| Formula | Space group | Theory | Remark | Directional harmonic mean hole mass ⟨1/m$_h$*⟩⁻¹ [m_e] |
|---|---|---|---|---|
| Y$_2$Se$_2$Te | Immm, orthorhombic | r²SCAN | doubtful | 0.347 |